First-principles data

When beta-ZrSi ((010) biaxial strain, ε = +3%) is calculated with HSE06 (remark: doubtful), the mean Fermi velocity is 4.609 10⁵ m/s.